Computed values

α-PtO2 [P-3m1, No. 164], Cl_O center, substitution level 1/18 by PBE+D3(BJ) (remark: doubtful) → net spin magnetization integrated over the cell 0.406 μB, max. atomic spin moment ms 0.071 μB
Al1 As1, film with its surfaces parallel to the (110) planes, ca. 14 Å thick, outermost arsenic exchanged for nitrogen by DFT (PBEsol) → workfunction 4.74 eV
Hg2 S1 Se1 [P3m1, No. 156], Cd_Hg center (site 3 of 6), substitution level 1/18 by MACE-MPA-0 (machine-learned potential) → substitutional energy -0.98 eV
Co1 Fe3 Ni1 Pd1 [Amm2, No. 38] by AM05 → net magnetic moment μ 1.73 μB per atom
Cu1 Ga1 Sb2 Te5 [P3m1, No. 156], Bi_Te center (site 5 of 5), substitution level 1/20 by PBE+D3(BJ) → density of states within about 0.4 eV of the Fermi energy 0.380 states/eV per atom
Bi1 Fe1 Mn1 O6 Sb1 [R3, No. 146] by MS2 (remark: doubtful: the run may have ended in a false, metastable or unconverged electronic or spin state) → net magnetic moment μ 0.52 μB per atom
Bi1 Lu1 O1 S2 [P4/nmm, No. 129], freestanding sheet, 1-layer-thick film by r2SCAN+rVV10 → conduction-band effective mass 0.13 m_0
pyrite PdSe2 by DFT (PBE) → density of states within about 0.4 eV of the Fermi energy 0.570 states/eV per atom
InGaAl2O6 [Cm] by DFT (PBE) → lattice parameter along the a axis 12.49 Å, b-axis length 3.084 Å, c-axis lattice parameter 5.959 Å, ρ 4.975 g/cm³, mean distance to the closest neighbouring atom 1.873 Å, lattice parameter β (conventional cell) 103.5 deg
Al2 Ga1 In3 O12 Zn3 [Cm, No. 8] by DFT (PBE) → formation energy referenced to the R3m phases of InGaZnO4 and InAlZnO4 -1.996 meV per atom
4H-SnS2 [P63mc, No. 186], freestanding sheet, 4 ML by DFT-LDA (remark: doubtful) → ionization potential 6.66 eV [experiment: SnS2 (P-3m1): ionisation energy 6.44 eV (single crystal, 300 K, slight surface contamination, possible band bending, XPS)]
(100) Ge1 O4 Si1 surface [Pmn21, No. 31], 8.3 Å slab by DFT (PBEsol) → CBM depth below vacuum 5.47 eV